First-principles data

Within MACE-MPA-0 (machine-learned potential), Mn2FePtNi4 (space group Pmm2, #25) is found to have a formation enthalpy of -0.2 eV atom⁻¹.
Within DFT-PBE, TaWS4 (space group P-6m2, #187) (remark: doubtful: it includes the strain energy of another functional's geometry) is found to have a formation enthalpy of -1.0 eV atom⁻¹.
V3InN4 (space group Pm-3m) was studied in DFT-PBE (remark: not the ground state), where its formation enthalpy equals -0.3 eV atom⁻¹.
ordered Na0.5Li0.5S (space group P6_3/mmc, #194) was studied in PET-OMAD-S (machine-learned potential), where its formation enthalpy equals -0.9 eV atom⁻¹.
PbGeC14 (space group Imm2, #44) was studied in PET-MAD-S 1.6 (machine-learned potential), where its formation enthalpy equals 1.2 eV atom⁻¹.
Within SevenNet-l3i5 (machine-learned potential), FeCoNiAl (space group P4mm, #99) is found to have a formation enthalpy of -0.4 eV atom⁻¹.
Within DFT-PBE, Ca4CSI2 (space group C2/m, #12) is found to have a formation enthalpy of -1.2 eV atom⁻¹.
rhombohedral bismuth iron oxide was studied in LAK (remark: doubtful: it includes the strain energy of another functional's geometry), where its formation enthalpy equals -1.6 eV atom⁻¹.
Ag5CuGaSn (space group Pmm2, #25) was studied in PET-OMat-S (machine-learned potential), where its formation enthalpy equals 0.0 eV atom⁻¹.
Within SevenNet-l3i5 (machine-learned potential), Lu3In2N5 (space group C2/m) is found to have a formation enthalpy of -1.1 eV atom⁻¹.
KScZr2O6 (space group P4/mmm, #123) was studied in DFT-PBE, where its formation enthalpy equals -2.9 eV atom⁻¹.
Within PBEsol+D3(BJ), ZnSnO2 (space group P4/nmm, #129) (remark: doubtful: it includes the strain energy of another functional's geometry) is found to have a formation enthalpy of -1.3 eV atom⁻¹.
half-Heusler HfPtGe was studied in DFT-PBE, where its formation enthalpy equals -1.0 eV atom⁻¹.
Within PW91, Mo2GeSi3 (space group Amm2) is found to have a formation enthalpy of -0.3 eV atom⁻¹.
Within DFT-PBE, Sm3MnAu5 (space group R-3, #148) is found to have a formation enthalpy of -0.7 eV atom⁻¹.
Within PBE+D3(BJ), Hf2ZrSSe5 (space group P3m1, #156) is found to have a formation enthalpy of -1.4 eV atom⁻¹.
In the lab, MoN (phase not stated) shows a formation enthalpy of -70 kJ/mol, or -0.363 eV/atom. MoN (molybdenum mononitride) (space group P6_3/mmc, #194) was studied in PBE+D2 (remark: doubtful: it includes the strain energy of another functional's geometry), where its formation enthalpy equals -0.5 eV atom⁻¹.
TiAsCl (space group P3m1, #156) was studied in DFT (LDA), where its formation enthalpy equals -1.1 eV atom⁻¹.
Within r²SCAN+D3(BJ)-ATM, NbWTi2O8 (space group Cm, #8) is found to have a formation enthalpy of -2.8 eV atom⁻¹.
HfVO4 (space group Pmc2_1, #26) was studied in DFT (r2SCAN) (remark: doubtful: it includes the strain energy of another functional's geometry), where its formation enthalpy equals -3.0 eV atom⁻¹.
Within WC, TaTi3Si3Ge (space group Pm, #6) (remark: doubtful: it includes the strain energy of another functional's geometry) is found to have a formation enthalpy of -0.5 eV atom⁻¹.
Within DFT-PBE, low-temperature orthorhombic La2NiO4 (remark: not the ground state) is found to have a formation enthalpy of -2.6 eV atom⁻¹.
AgCuTcCl6 (space group R3, #146) was studied in r²SCAN+SOC (remark: doubtful: it includes the strain energy of another functional's geometry), where its formation enthalpy equals -0.7 eV atom⁻¹.
Y6InGaN8 (space group C2/m, #12) was studied in PET-MAD-S 1.6 (machine-learned potential), where its formation enthalpy equals -1.5 eV atom⁻¹.
Within SevenNet-0 (machine-learned potential), Sr2PbTiO6 (space group P4/mmm) is found to have a formation enthalpy of -2.4 eV atom⁻¹.
Within DFT-PBE, CaGe6N8 (space group Imm2) (remark: doubtful: it includes the strain energy of another functional's geometry) is found to have a formation enthalpy of -0.1 eV atom⁻¹.
Within DFT-PBE, BaMn9As5 (space group P6_3/mmc, #194) is found to have a formation enthalpy of -0.2 eV atom⁻¹.
Within DFT (r2SCAN), TiVSi2 (space group Immm, #71) (remark: doubtful: it includes the strain energy of another functional's geometry) is found to have a formation enthalpy of -0.4 eV atom⁻¹.
InBN2 (space group Pmm2, #25) was studied in DFT (r2SCAN) (remark: doubtful: it includes the strain energy of another functional's geometry), where its formation enthalpy equals -0.1 eV atom⁻¹.
Within PET-MAD-S 1.6 (machine-learned potential), LaTeF (space group P4/nmm, #129) is found to have a formation enthalpy of -3.1 eV atom⁻¹.
Within DFT (r2SCAN), TaSi4C3Ge2 (space group R3m, #160) (remark: doubtful: it includes the strain energy of another functional's geometry) is found to have a formation enthalpy of 0.1 eV atom⁻¹.
BaSrZrTiO6 (space group I-4, #82) was studied in DFT-PBEsol, where its formation enthalpy equals -3.3 eV atom⁻¹.